Calculated properties

| Compound | Space group | Functional | Remark | Result |
|---|---|---|---|---|
| YHf$_2$B$_6$ | P6/mmm | PBEsol | - | C33 432.9 GPa; C44 241.0 GPa; Poisson's ratio (Voigt–Reuss–Hill average) 0.131; polycrystalline longitudinal sound velocity 7.664 km/s; aggregate shear-wave velocity V$_S$ 4.993 km/s; Θ$_D$ (elastic) 747.7 K |
| Y$_3$Au$_3$Ag$_3$Al$_2$Ga | Imm2 | r2SCAN | without LO-TO splitting | ω$_{max}$(Γ) 220 cm⁻¹ |
| ordered Hg$_{0.25}$Zn$_{0.75}$Te$_{0.25}$S$_{0.75}$ | Cm | r2SCAN | doubtful | direction-averaged hole mass m$_h$ (harmonic mean) 0.310 mₑ |
| SrAgGaGe$_2$ | I$\bar{4}$m2 | PET-MAD-S 1.6 (machine-learned potential) | - | ΔH$_f$ -0.37 eV/atom |